Simulation summary

formula & system & method & remark & coverage-induced shift of the transition-state energy from its clean-surface value, both relative to the gas phase [eV] \\
\hline
reaction HI* → H* + I* on Ru(0001) precovered with 1.3 dmpd per nm² & 1.59 nm² cell, dmpd: 2,4-dimethylpentadienyl & RPBE//rev-vdW-DF2 & the clean surface's value is doubtful; the saddle is mainly another motion than the bond's breaking; the clean surface's cell may differ in width & 0.28 \\
Ir(acac)(CO)$_2$* → Ir(CH$_3$C(O)CC(CH$_3$)O)(CO)$_2$* + H* on Ir(211) with 2.2 preadsorbed B atoms per nm² & 1.82 nm² cell, acac: acetylacetonate & RPBE//rev-vdW-DF2 & it binds differently on the clean surface & 0.79 \\
reaction MoCp(CO)2(NO)* + O* → MoCp(CO)(NO)* + CO2* on Mo(110) precovered with 11.4 O per nm² & surface cell area 1.75 nm² & optB88-vdW//rev-vdW-DF2 & the same calculation in rev-vdW-DF2 missed its lab check on clean surfaces' barriers; the layer has a lower arrangement that the search missed; the layer rearranges into a higher form than its reference, and a lower one may exist; the clean surface's cell may differ in width; the clean surface's value is doubtful & 3.59 \\
surface reaction HCOOH_ads → HCOO_ads + H_ads on Rh(111) with 3.0 × 10¹⁴ cm⁻² of preadsorbed PF$_3$ & surface cell area 1.01 nm² & r2SCAN+rVV10//rev-vdW-DF2 & the same calculation in rev-vdW-DF2 missed its lab check on clean surfaces' barriers; the slab's lower magnetic state isn't used; the clean surface's value is doubtful & -0.05 \\